Computed values

Crystal	Space group	Case	Functional	Remark	Result
CaLa	P-3m1	-	hybrid DFT (HSE06)	-	DOS near EF (about ±0.2 eV) 1.129 states/eV per atom; mean Fermi velocity ⟨vF⟩ 2.940 10⁵ m/s
TaWSi2	Pm, no. 6	using the TaWAl2 cell parameters	WC	-	DOS near EF (about ±0.2 eV) 0.608 states/eV per atom; mean Fermi velocity ⟨vF⟩ 3.630 10⁵ m/s
BaAu	R-3m, no. 166	-	DFT (r2SCAN)	doubtful	DOS near EF (about ±0.2 eV) 0.571 states/eV per atom; mean Fermi velocity ⟨vF⟩ 4.007 10⁵ m/s; orientationally averaged unscreened plasma frequency 2.824 eV; bare c-axis plasma frequency ωp,c 2.762 eV
YZr3N4	Cmmm, no. 65	-	LDA (VWN)	-	DOS near EF (about ±0.2 eV) 0.280 states/eV per atom
NbH	Cccm	-	r²SCAN-L	-	DOS near EF (about ±0.2 eV) 0.284 states/eV per atom; mean Fermi velocity ⟨vF⟩ 6.083 10⁵ m/s
Rh4IrAl5	P4/mmm, no. 123	-	DFT-LDA	-	DOS near EF (about ±0.2 eV) 0.259 states/eV per atom
LaCu2Al3	P6/mmm, no. 191	-	HSE12s	-	DOS near EF (about ±0.2 eV) 0.266 states/eV per atom; Hill shear modulus 59.61 GPa; isotropic Young's modulus in the Voigt–Reuss–Hill (VRH) scheme 146.2 GPa; elastic constant C11 154.9 GPa; elastic constant C12 54.18 GPa; elastic constant C13 54.86 GPa
CaTaN2	R-3m, no. 166	-	PBEsol+SOC	-	DOS near EF (about ±0.2 eV) 0.337 states/eV per atom; mean Fermi velocity ⟨vF⟩ 5.734 10⁵ m/s
CaTiGa	P4/nmm, no. 129	using the CaScGa cell parameters	DFT (PBEsol)	-	DOS near EF (about ±0.2 eV) 0.677 states/eV per atom; orientationally averaged unscreened plasma frequency 2.293 eV; Drude ħω_p (ab-plane component) 2.570 eV; bare c-axis plasma frequency ωp,c 1.603 eV; (ρλ)_avg over directions 27.47 10⁻¹⁶ Ω m²; in-plane ρ0 × λ (⊥ c) 21.55 10⁻¹⁶ Ω m²
CrPb2	I4/mmm, no. 139	-	hybrid DFT (HSE06)	not the ground state; doubtful: it relaxed to a cell whose proportions differ from the given one's by over 8%	DOS near EF (about ±0.2 eV) 0.611 states/eV per atom; electron spin polarization in an energy window around EF 7.31 %; largest single-site spin moment (m_max) 4.402 μB
SrCa2LaNi	P4/mmm, no. 123	(100) in-plane biaxial strain of -0.75%	MS1	-	DOS near EF (about ±0.2 eV) 0.712 states/eV per atom; E_strained − E_unstrained 1.096 meV per atom; direction-averaged in-plane stress σip (positive for tension) -0.535 GPa
WMoPt4	P4/mmm, no. 123	+0.8% uniaxial deformation along [001]	optB88-vdW	-	DOS near EF (about ±0.2 eV) 0.721 states/eV per atom; E_strained − E_unstrained 0.844 meV per atom; applied uniaxial stress (σ > 0 for tension) 2.220 GPa
Rb2CdF6	Fm-3m, no. 225	-	rSCAN	doubtful: a missing or small moment may come from starting with too little spin, or none	DOS near EF (about ±0.2 eV) 0.979 states/eV per atom
Nb3Ru4Cu	I4/mmm, no. 139	(001) in-plane biaxial strain of -2.4%	DFT (r2SCAN)	-	DOS near EF (about ±0.2 eV) 0.298 states/eV per atom; E_strained − E_unstrained 21.04 meV per atom; direction-averaged in-plane stress σip (positive for tension) -9.286 GPa
YCu4Al2	I4/mmm, no. 139	-	TM	-	DOS near EF (about ±0.2 eV) 0.385 states/eV per atom
AlPd2	I4/mmm, no. 139	using the AlAu2 cell parameters	hybrid DFT (HSE06)	-	DOS near EF (about ±0.2 eV) 0.339 states/eV per atom; mean Fermi velocity ⟨vF⟩ 9.021 10⁵ m/s
Nb2WTiC4	Cm	-	SOGGA11	-	DOS near EF (about ±0.2 eV) 0.736 states/eV per atom
Sn2GePb2	R-3m	-	HISS	-	DOS near EF (about ±0.2 eV) 0.130 states/eV per atom
NbCoNiAl	F-43m, no. 216	+2% [111] uniaxial strain, lateral dimensions fixed	WC	-	DOS near EF (about ±0.2 eV) 1.021 states/eV per atom; mean Fermi velocity ⟨vF⟩ 2.124 10⁵ m/s; electron spin polarization in an energy window around EF -24.40 %; largest single-site spin moment (m_max) 0.533 μB
ZnCuAg4	C2/m, no. 12	-	hybrid DFT (HSE06)	-	DOS near EF (about ±0.2 eV) 0.233 states/eV per atom
HfRhPtAu	Pmmm, no. 47	-	hybrid DFT (HSE06)	-	DOS near EF (about ±0.2 eV) 0.069 states/eV per atom; Hill shear modulus 108.4 GPa; isotropic Young's modulus in the Voigt–Reuss–Hill (VRH) scheme 279.9 GPa; isotropic Poisson ratio (VRH) 0.291; isotropic aggregate VP 4.604 km s⁻¹; polycrystalline transverse sound velocity 2.501 km s⁻¹
SnGe3	P3m1	-	DFT (r2SCAN)	-	DOS near EF (about ±0.2 eV) 0.047 states/eV per atom
GaAl3N2As2	Cm	-	v2-sregTM	-	DOS near EF (about ±0.2 eV) 0.032 states/eV per atom
Cu3Sn	P6_3/mmc, no. 194	-	WC	doubtful	DOS near EF (about ±0.2 eV) 0.290 states/eV per atom